| formula | space group | case | method | formation energy [eV] |
|---|---|---|---|---|
| YSi2TaO8 | I-4m2, #119 | neutral missing Si atom (site 1 of 2), 36-atom host supercell, chemical potentials taken from the elemental phases | r2SCAN meta-GGA | 14.18 |